Simulation summary

crystal & space group & system & method & solution energy of Cu [eV] & solution energy of Cu at the solubility limit [eV] & change in supercell volume due to one Cu atom [Å³] & change in heat of solution ΔH$_{sol}$ on going from the elemental reference to saturation [eV] \\
\hline
TaVB$_2$ & Pbcm & Cu in dilute solid solution & DFT-r2SCAN & 1.87 & 1.87 & 7.8 & 0.00 \\
ReOsB$_3$ & P6$_3$mc & Cu in dilute solid solution & DFT-r2SCAN & 2.62 & 2.62 & -0.7 & 0.00 \\
V$_2$CN & P6$_3$/mmc & Cu in dilute solid solution & DFT-r2SCAN & 2.23 & 2.23 & -0.4 & 0.00 \\
Zr$_4$C$_3$ & I4$_1$32 & Cu in dilute solid solution & DFT-r2SCAN & 2.08 & 2.25 & 9.6 & 0.16 \\
Ti$_6$N$_5$ & C2/m & Cu in dilute solid solution & DFT-PBEsol & 2.80 & 2.80 & 0.5 & 0.00 \\
ScTa$_4$C$_5$ & I4/m & Cu in dilute solid solution & DFT-r2SCAN & 2.62 & 2.62 & 8.7 & 0.00 \\
Zr$_5$Ge$_4$ & P2$_1$/c & Cu in dilute solid solution & DFT-r2SCAN & 0.64 & 0.71 & -1.4 & 0.07 \\
C15 TaCo$_2$ & Fd-3m & Cu in dilute solid solution & DFT-r2SCAN & 0.09 & 0.09 & -5.0 & 0.00 \\
TaNb$_3$N$_4$ & P-6m2 & Cu in dilute solid solution & DFT-r2SCAN & 2.47 & 2.47 & -2.1 & 0.00 \\
Mn$_3$Co$_7$Si$_2$ & Immm & Cu in dilute solid solution & DFT-r2SCAN & 0.69 & 0.69 & 1.1 & 0.00 \\
Ti$_3$WC$_3$N & Pm-3m & Cu in dilute solid solution & DFT-r2SCAN & 2.86 & 2.86 & 9.0 & 0.00 \\
HfTi2TaNbC4N & Imm2 & dilute Cu solute & DFT-r2SCAN & 2.69 & 2.69 & 1.5 & 0.00 \\
Zr$_7$C$_6$ & R-3 & Cu in dilute solid solution & DFT-PBEsol & 2.06 & 2.22 & 9.2 & 0.16 \\
Ta$_2$WC$_3$ & P-6m2 & Cu in dilute solid solution & DFT-r2SCAN & 3.04 & 3.04 & -1.5 & 0.00 \\
RuOs & Pmma & Cu in dilute solid solution & DFT-PBEsol & 1.10 & 1.10 & -1.4 & 0.00 \\
Zr4Ta9C11 & P-1 & dilute Cu solute & DFT-r2SCAN & 3.12 & 3.12 & 8.1 & 0.00 \\
Sc2TaC2N & P-3m1 & dilute Cu solute & DFT-r2SCAN & 1.98 & 2.20 & 9.8 & 0.22 \\
Sc$_8$Ti$_7$N$_{14}$ & R-3m & Cu in dilute solid solution & DFT-r2SCAN & 1.83 & 1.83 & -1.3 & 0.00 \\
Ta$_2$NbN$_3$ & P-62m & Cu in dilute solid solution & DFT-r2SCAN & 2.54 & 2.54 & -1.8 & 0.00 \\
Fe$_5$Co$_3$ & Im-3m & Cu in dilute solid solution & DFT-r2SCAN & 0.60 & 0.60 & 0.9 & 0.00 \\
ScHfMo$_3$C$_5$ & P6$_3$mc & Cu in dilute solid solution & DFT-r2SCAN & 1.72 & 1.72 & 9.4 & 0.00 \\
Hf$_2$N (dihafnium nitride) & P-3m1 & Cu in dilute solid solution & DFT-r2SCAN & 2.09 & 2.62 & 11.0 & 0.54 \\
ScTi$_5$N$_4$ & Fddd & Cu in dilute solid solution & DFT-PBEsol & 3.07 & 3.21 & -0.1 & 0.14 \\
Ti$_2$BC & Pmma & Cu in dilute solid solution & DFT-r2SCAN & 1.33 & 1.43 & 11.0 & 0.10 \\